Cd4In2AsPN8 [Pm], at the lattice parameters of Zn4In2AsPN8
functional: rSCAN
calculated bandgap energy: 1.20 eV

RbLi2BrCl2 [Immm], -1.6% [010] uniaxial strain
functional: N12-SX
calculated bandgap energy: 6.18 eV

TeSe [P1]
functional: r2SCAN-L
remark: doubtful: it relaxed to a cell whose proportions differ from the given one's by over 8%
calculated bandgap energy: 0.85 eV
observed: Se0.5Te0.5 (alloy, P3121): optical gap = 0.75 eV (approximate, nominal composition, optical absorption)

NiPtBi3 [P21/m], under 6 GPa
functional: HSE06 hybrid DFT
calculated bandgap energy: 0.00 eV